Computed values

With r2SCAN, we obtain for HoNi4P2 (P42/mnm, no. 136) a ΔH_f of -0.88 eV per atom. Calculations on Ni14PdPt (Amm2) with HSE06 yield a theoretical VBM–CBM gap of 0.00 eV. With r2SCAN, we obtain for ThCu2In (P63/mmc, no. 194) a Th 6d orbital occupancy per atom of 3.2, a centroid of the occupied Th 6d PDOS (E_F = 0) of -2.40 eV, a Th 5f orbital occupancy per atom of 0.5, a centroid of the occupied Th 5f PDOS (E_F = 0) of -1.90 eV, a Cu 3d orbital occupancy per atom of 9.7 and a centroid of the occupied Cu 3d PDOS (E_F = 0) of -3.25 eV. Calculations on TiTaWRh (P4mm, no. 99) with r2SCAN yield an average QTAIM charge of Ti of 1.32 e, an average QTAIM charge of Ta of 0.96 e, an average QTAIM charge of W of -0.95 e and an average QTAIM charge of Rh of -1.33 e. Calculations on TiZn3Ga3 (R-3m, no. 166) with r2SCAN yield a resistivity–mean free path product along the worst axis of 17.5 ×10⁻¹⁶ Ω m². Calculations on NiCu2Zn6 (P-3m1, no. 164) with r2SCAN yield an imaginary part of the dielectric constant due to interband transitions at 0.5 eV of 96, an imaginary part of the dielectric constant due to interband transitions at 0.75 eV of 50, an imaginary part of the dielectric constant due to interband transitions at 1 eV of 18, an imaginary part of the dielectric constant due to interband transitions at 1.25 eV of 11, an imaginary part of the dielectric constant due to interband transitions at 1.5 eV of 11 and an imaginary part of the dielectric constant due to interband transitions at 2 eV of 18. Calculations on La4SiAs2S (P2/m, no. 10) with r2SCAN+rVV10 yield a reflectivity at 450 nm of 32 %, a reflectivity at 550 nm of 28 %, a reflectivity at 633 nm of 32 % and a reflectivity at 650 nm of 33 %. With r2SCAN+U, we obtain for K2PbNi(NO2)6 (Fm-3) an average QTAIM charge of K of 0.92 e, an average QTAIM charge of Pb of 1.45 e, an average QTAIM charge of Ni of 1.21 e, an average QTAIM charge of N of 0.46 e and an average QTAIM charge of O of -0.60 e.